First-principles data

compound; case; method; remark; H − H(separated reactants) at 298 K [kJ mol⁻¹]
product complex (PC) for PtF6 + CH3SH → Pt(CH3S)F5 + HF (protolysis, gas phase); 2S+1 = 3; PBE0-D3(BJ)//ωB97X-D3(BJ); "not checked against measurements; strong spin-orbit coupling is left out"; -295.4
intermediate in the insertion reaction HfI4 + GeH2 → Hf(GeH2I)I3 in the gas phase; spin singlet, new bonds made and old ones not yet broken, off-path; ωB97M-V//ωB97X-D3(BJ); not checked against measurements; -132.9
the product complex of the gas-phase protolysis Ru(C2H5)Cp(CO)2 + HBr → Ru(C2H5)Br(CO)2 + CpH; singlet; ωB97M-V//ωB97X-D3(BJ); not checked against measurements; -6.5
W(CH3)6···NH2 pre-reaction complex for gas-phase abstraction leading to W(CH2)(CH3)5 + NH3; S = 1/2; PBE0-D3(BJ)//ωB97X-D3(BJ); not checked against measurements; -72.2
gas-phase WH3Cl3···BH3 adduct formed prior to ligand exchange to WH4Cl2 and BH2Cl; S = 0; r²SCAN-D4//ωB97X-D3(BJ); not checked against measurements; -87.8
reactant complex of the gas-phase abstraction Ru(C6H6)(chd) + F → Ru(cyclo[CH2CHCHCHCHCH])(C6H6) + HF; "doublet; chd: 1,3-cyclohexadiene"; PBE0-D3(BJ)//ωB97X-D3(BJ); not checked against measurements; -230.9
an intermediate of the gas-phase protolysis Pt(MeCp)(CH3)3 + HBr → Pt(MeCp)(CH3)2Br + CH4; singlet, whose only reacting bonds are the old Pt-C and the new H-C; ωB97M-V//ωB97X-D3(BJ); not checked against measurements; 83.0
intermediate of the gas-phase silylation Ir(cod)Cp + SiH4 → Ir(SiH3)(cod) + CpH; "singlet, whose only reacting bonds are the old Ir-C and the new Ir-Si; cod: 1,5-cyclooctadiene"; ωB97M-V//ωB97X-D3(BJ); not checked against measurements; 51.9
reactant complex of the gas-phase protolysis Hf(N(CH3)2)3Cp + N2H4 → Hf(N(CH3)2)2(NH2NH)Cp + HN(CH3)2; S = 0; PW6B95-D3(BJ)//ωB97X-D3(BJ); not checked against measurements; -39.5
the product complex of the gas-phase protolysis HfCl3F + HCl → HfCl4 + HF; singlet; PW6B95-D3(BJ)//ωB97X-D3(BJ); not checked against measurements; -4.3
reactant complex of the gas-phase abstraction Rh(cod)Cp + F → Rh(cyclo[CH2CH2CHCHCH2CHCHCH])Cp + HF; "doublet; cod: 1,5-cyclooctadiene"; ωB97M-V//ωB97X-D3(BJ); not checked against measurements; -203.0
reactant complex of the gas-phase insertion ScCp2Cl + SiF2 → Sc(SiClF2)Cp2; S = 0; PW6B95-D3(BJ)//ωB97X-D3(BJ); not checked against measurements; -105.5
the reactant complex of the gas-phase protolysis VCl4 + N2H4 → V(NH2NH)Cl3 + HCl; doublet; PBE0-D3(BJ)//ωB97X-D3(BJ); not checked against measurements; -84.5
gas-phase BBr(CH3)2···Al(CH3)3 adduct formed prior to ligand exchange to B(CH3)3 and Al(CH3)2Br; S = 0; r²SCAN-D4//ωB97X-D3(BJ); not checked against measurements; -30.6
intermediate of the gas-phase ligand exchange Ru(EtCp)(dmpd) + AlCl3 → Ru(EtCp)Cl + Al(dmpd)Cl2; "singlet, with both the old and the new bonds; dmpd: 2,4-dimethylpentadienyl"; PW6B95-D3(BJ)//ωB97X-D3(BJ); not checked against measurements; -62.3
gas-phase adduct of HfCl4 with PH3 preceding protonolysis to Hf(PH2)Cl3 and HCl; S = 0; ωB97M-V//ωB97X-D3(BJ); not checked against measurements; -38.5
gas-phase adduct of Hf(CH3O)4 with N2H4 preceding protonolysis to Hf(NH2NH)(CH3O)3 and CH3OH; S = 0; PBE0-D3(BJ)//ωB97X-D3(BJ); not checked against measurements; -67.0
product complex of the gas-phase ligand exchange YCp3 + AlCl3 → YCp2Cl + AlCpCl2; S = 0; ωB97M-V//ωB97X-D3(BJ); not checked against measurements; -138.0
product complex of the gas-phase abstraction Ti(N(CH3)2)2Cl2 + NH2 → Ti(CH3NCH2)(N(CH3)2)Cl2 + NH3; S = 1/2; PBE0-D3(BJ)//ωB97X-D3(BJ); not checked against measurements; -151.9
gas-phase adduct of Ga(CH3)2(NH2) with NH3 preceding protonolysis to Ga(CH3)(NH2)2 and CH4; S = 0; PBE0-D3(BJ)//ωB97X-D3(BJ); not checked against measurements; -60.0
exit-channel complex of the gas-phase protolysis Hf(N(CH3)2)4 + HCOOH ⟶ Hf(N(CH3)2)3(HCOO) + HN(CH3)2; S = 0; PW6B95-D3(BJ)//ωB97X-D3(BJ); not checked against measurements; -184.1
post-reactive complex for Ru(CH3)Cl3 + Al(CH3)3 → Ru(CH3)2Cl2 + Al(CH3)2Cl (ligand exchange, gas phase); S = 0; PW6B95-D3(BJ)//ωB97X-D3(BJ); "not checked against measurements; a ground state's spin is unsure"; -205.2
intermediate in the gas-phase formation of TiH(CH3)Cl2 and Al(CH3)2Cl from Ti(CH3)Cl3 and AlH(CH3)2 via ligand exchange; singlet state, old and new bonds both present; PBE0-D3(BJ)//ωB97X-D3(BJ); not checked against measurements; -94.8
gas-phase adduct of Nb(CH3O)5 with N2H4 preceding protonolysis to Nb(NH2NH)(CH3O)4 and CH3OH; S = 0; PW6B95-D3(BJ)//ωB97X-D3(BJ); not checked against measurements; -65.9
intermediate of the gas-phase ligand exchange MoH2(EtCp)2 + AlH3 → MoH3(EtCp) + AlH2(EtCp); singlet state, old and new bonds both present; PBE0-D3(BJ)//ωB97X-D3(BJ); not checked against measurements; -8.3